Calculated properties

crystal & symmetry & system & method & remark & result \\
\hline
AlP & #216 & stretched along [100], otherwise unconstrained & r²SCAN & on a k-mesh that may miss the band edges & calculated energy gap E$_{g}$ at tensile strain ε = 0% 1.92 eV; calculated energy gap E$_{g}$ at tensile strain ε = 1% 1.88 eV; calculated energy gap E$_{g}$ at tensile strain ε = 2.5% 1.82 eV; calculated energy gap E$_{g}$ at tensile strain ε = 5% 1.73 eV; calculated energy gap E$_{g}$ at tensile strain ε = 7.5% 1.64 eV; calculated energy gap E$_{g}$ at tensile strain ε = 10% 1.54 eV \\
CdTe & F-43m & in tension along [211], other stresses relaxed & HSE06 on r2SCAN geometries & on a coarse k-mesh that may miss the band edges & band gap at the r2SCAN maximum stress 0.83 eV \\
BeO & #186 & cleavage fracture on (10-10) planes, wurtzite, cleaved across the 1.56 Å interlayer spacing, mixed Be/O termination on both faces & r²SCAN & on a k-mesh that may miss the band edges & calculated bandgap at a rigid opening displacement of 1.05 Å 5.75 eV; calculated bandgap at a rigid opening displacement of 1.4 Å 4.96 eV; calculated bandgap at a rigid opening displacement of 1.9 Å 4.32 eV; calculated bandgap at a rigid opening displacement of 2.6 Å 3.95 eV; calculated bandgap at a rigid opening displacement of 3.6 Å 3.91 eV \\